First-principles data

compound	symmetry	system	theory	computed band gap [eV]	experiment
K2 O6 Po1 Zr1	No. 123	P4/mmm ordered phase, 33% dissimilar pairs	HSE06	0.00	-
Ag2 Se1	No. 164	-	HSE06	0.00	Ag2 Se1 (β): band gap 0.07 eV
Rh7 Sn3	No. 12	-	MS-PBEl	0.00	-
Cd1 La2 O4	No. 64	-	LDA (VWN)	1.70	-